{"compound": "Pmmn Cu3Al (001)/I-42m Cu2HgGeS4 (110)", "method": "r²SCAN+rVV10", "shortest distance across [Å]": 2.25, "interface dipole [eV]": -1.19}
{"compound": "Ru2B3 on diamond(110)", "method": "DFT (r2SCAN)", "interface energy [J/m²]": 4.09}
{"compound": "a-ZrO2 with a crystalline W3Hf metal gate, interfacial oxygen 4.5 nm⁻²", "method": "DFT (r2SCAN)", "remark": "a learned potential made the glass; this method failed its lab check", "effective work function [eV]": 3.728}
{"compound": "Ia-3 Pr2O3 (100)/R-3 La4Ti3O12 (10-14)", "method": "r²SCAN+rVV10", "work of separation [J/m²]": 1.95, "shortest distance across [Å]": 1.79, "interface dipole [eV]": -0.79}
{"compound": "P6_3/m Ca5P3O12F (11-20)/R3m InSe (0001) heterojunction", "method": "r²SCAN+rVV10 with HSE06 band edges", "valence offset (film less substrate) [eV]": -1.67, "conduction offset (film less substrate) [eV]": 4.75}
{"compound": "Amm2 La4O4Se3 (010)/Pnnm In4Te3 (010)", "method": "r²SCAN+rVV10", "work of separation [J/m²]": 0.78, "shortest distance across [Å]": 2.52, "interface dipole [eV]": -1.87}
{"compound": "Si (001) contacted by ScSi, with Hf segregated at the interface", "method": "DFT (r2SCAN)", "interface energy [J/m²]": 0.70}
{"compound": "In (101) in contact with MgO (001)", "method": "r²SCAN+rVV10 with HSE06 band edges", "electron barrier [eV]": 3.39}
{"compound": "I4/mmm VNi3 (101)/Fm-3m MgO (100)", "method": "r²SCAN+rVV10", "remark": "this method failed a lab check: work of separation", "work of separation [J/m²]": 1.33}
{"compound": "I-42m Cu2CdSnS4 (001)/P-4m2 AlInP2 (001) [zincblende (100)] heterojunction", "method": "r²SCAN+rVV10 with HSE06 band edges", "valence offset (film less substrate) [eV]": -0.68, "conduction offset (film less substrate) [eV]": -1.79}
{"compound": "P4/mmm FePt (100)/R-3c LaAlO3 (10-14)", "method": "r²SCAN+rVV10", "remark": "this method failed a lab check: work of separation", "work of separation [J/m²]": 1.64}
{"compound": "I4_1/amd WB (001)/P-4m2 HgCdTe2 (001) [zincblende (100)]", "method": "r²SCAN+rVV10", "remark": "this method failed a lab check: work of separation", "work of separation [J/m²]": 0.92}
{"compound": "Cmcm CrB(010) on F-43m AlSb(100)", "method": "r²SCAN+rVV10", "remark": "this method failed a lab check: work of separation", "work of separation [J/m²]": 2.97}
{"compound": "Pt (110)/single-layer WS2 junction", "method": "r²SCAN+rVV10 with HSE06 band edges", "remark": "this method failed a lab check: a barrier's change between two contacts, against spectra", "electron barrier [eV]": 0.994, "hole barrier [eV]": 1.072}
{"compound": "CoAl (110) in contact with rutile-type TiO2 (101)", "method": "r²SCAN+rVV10", "remark": "this method failed its lab check", "work of separation [J/m²]": 1.68, "work of adhesion (at most twice the metal's surface energy) [J/m²]": 1.68, "contact angle [degrees]": 112}
{"compound": "AlGaN2 (10-10) contacted by PtGe", "method": "DFT (r2SCAN)", "interface energy [J/m²]": 1.75}
{"compound": "junction between InGaP (25% In) and GaP on a (110) GaP substrate", "method": "HSE06+SOC", "electron barrier from the first layer into the second [eV]": 0.244, "hole barrier from the first layer into the second [eV]": 0.176, "calculated first layer's gap [eV]": 1.799, "calculated second layer's gap [eV]": 2.218}
{"compound": "Fm-3m TaN(100) on I-42d CdGeAs2(101)", "method": "r²SCAN+rVV10 with HSE06 band edges", "remark": "this method failed a lab check: a barrier's change between two metals on one substrate", "electron barrier [eV]": 0.07, "hole barrier [eV]": 0.39}
{"compound": "2D heterostructure SnSe2/Mo0.25W0.75Te2", "method": "r²SCAN+rVV10 with HSE06 band edges", "remark": "unreliable, as it has next to no gap", "electron barrier from the lower sheet into the upper [eV]": -1.078}
{"compound": "F-43m BeSe(110) on I-42d CuGaS2(110), fit 2", "method": "hybrid DFT (HSE06)", "remark": "this method missed its lab check", "valence offset (film less substrate) [eV]": -0.49, "conduction offset (film less substrate) [eV]": 0.65}
{"compound": "hydrogen interstitial at the WSi2(110)/Si(001) interface", "system": "sheet concentration of 1.12×10¹⁴ atoms/cm²", "method": "hybrid DFT (HSE06)", "remark": "an idealized interface; the same calculation in r2SCAN failed its lab check", "electron barrier [eV]": 0.77, "hole barrier [eV]": 0.38}
{"compound": "ZnO (0001) contacted by Ni3Al", "method": "DFT (r2SCAN)", "interface energy [J/m²]": 1.26}
{"compound": "N in place of Si at the interface of CoSi2(110) on Si(110)", "system": "0.8×10¹⁴ per cm²", "method": "DFT (r2SCAN)", "remark": "another sort of site lies lower; an idealized interface; this method failed its lab check", "shift of the electron barrier (doped less clean) [eV]": 0.03}
{"compound": "GaAs (110) contacted by ZrPt3", "method": "DFT (r2SCAN)", "interface energy [J/m²]": 0.80}